LiVSe2 in P63/mmc, No. 194 by DFT-r2SCAN => atomic volume 18 A^3/atom